Simulation summary

Formula	System	Method	Remark	Infrared intensity (per cell, field normal to the surface) [km/mol]
α-cristobalite SiO2(101) with 4.9 single silanols per nm²	band of the umbrella of CH3 bonded to N (4 modes per cell) at the reacting site before the step O-Hf(C5H5)(NMe2)2* → O-HfH(C5H5)(NMe2)* + MeN=CH2 (earlier: HfCp(NMe2)3 binds at O-H and loses NMe2 as HNMe2), 1.6 nm² cell	rev-vdW-DF2	not checked against measurements	0.3
hydroxylated monoclinic HfO2(-111) slab carrying 2.3 bridging and 2.3 terminal OH groups per square nanometer	band of the symmetric C-H stretch of CH3 bonded to O (3 modes per cell) at the reacting site after the step O-H* + Hf(OMe)4 → O-Hf(OMe)3* + MeOH, 1.3 nm² cell	rev-vdW-DF2	not checked against measurements; the product may have lower forms	120
2×1-reconstructed (100) face of germanium with one hydrogen atom chemisorbed on every dimer atom	band of the Ge-N stretch of N bonded to two C and Ge (mixed with the skeletal bend at N bonded to two C and Ge; one mode per cell) at the reacting site after the step Ge-H* + SiMe3(NMe2) → Ge-NMe2* + SiHMe3, 1.3 nm² cell	r2SCAN+rVV10	not checked against measurements; this method's intensities are noisy on Si and Ge, and weak ones by twofold or more; the product may have lower forms	6.9
otherwise H-covered Si(001)-2×1	band of the rock of SiH2 bonded to Cl and Sn (one mode per cell) at the reacting site after the step SiH2Cl2(g) → SiH2Cl* + Cl* (at the two atoms of one dimer (bare Si and bare Sn)), 2.4 nm² cell	DFT (PBEsol)	not checked against measurements; the product may have lower forms	0.1
amorphous Al2O3 slab bearing 7.2 OH per square nanometer of surface	band of the antisymmetric deformation of CH3 bonded to Si (6 modes per cell) at the reacting site after the step O-H* + SiMe3(NMe2) → O-SiMe3* + HNMe2, 1.1 nm² cell	r2SCAN+rVV10	not checked against measurements; one small patch, and a learned potential made the glass; the product may have lower forms	2.0
β-Si3N4(0001) covered with NH2 (6.0 nm⁻²) and NH (6.0 nm⁻²)	band of the rock of NH2 bonded to Si (4 modes per cell) at the reacting site before the step N-H* + Hf(MeCp)2Me(OMe) → N-Hf(MeCp)2(OMe)* + CH4, 1.5 nm² cell	rev-vdW-DF2	not checked against measurements	3.8
AlN(10-10), with one NH2 on each top Al and one H on each top N	band of the bend of NH bonded to three Al (12 modes per cell), 0.9 nm² cell	DFT (PBEsol)	not checked against measurements	2.0